First-principles data

compound & symmetry & case & theory & remark & only stable charge state [e] \\
\hline
ZnInGaO4 & R3m & Sc on In's site & r2SCAN with HSE06 band edges & a further charge may be stable & 0.00 \\
sinoite (Si$_2$ON$_2$) & - & point defect Na$_\text{i}$ & DD-RSH-CAM & a lower state may be missing; the carriers may be the host's own; a further charge may be stable; this method missed its lab check & 1 \\
2H-MoTe$_2$ & - & point defect Si$_\text{i}$ & DD-RSH-CAM & a lower state may be missing; this method missed its lab check & 0.00 \\
cubic InP & F-43m & point defect B$_\text{In}$ & HSE06 & - & 0.00 \\
ordered In$_{0.75}$Al$_{0.25}$As & P-43m & point defect La$_\text{Al}$, ordered alloy & DD-RSH-CAM & - & 0.00 \\
rutile GeO2 & P42/mnm & Pb on Ge's site & HSE06 & - & 0.00 \\
wurtzite InN & - & point defect Al$_\text{In}$ & r2SCAN with HSE06 band edges & this method missed its lab check & 0.00 \\
rhombohedral Sb$_2$Te$_3$ & - & point defect O$_\text{Te}$, Wyckoff 6c, CN = 3 (Sb), d$_{avg}$ = 3.00 Å & HSE06 & a lower state may be missing; this method missed its lab check & 0.00 \\
cubic GaSb & - & point defect As$_\text{Sb}$ & r2SCAN+rVV10 with HSE06 band edges & - & 0.00 \\
cubic BAs & F-43m & point defect Sb$_\text{As}$ & HSE06 & - & 0.00 \\
B3 AlP & - & point defect As$_\text{P}$ & DD-RSH-CAM & - & 0.00 \\
alpha-GeSe & - & point defect S$_\text{Se}$ & r2SCAN+rVV10 with HSE06 band edges & - & 0.00 \\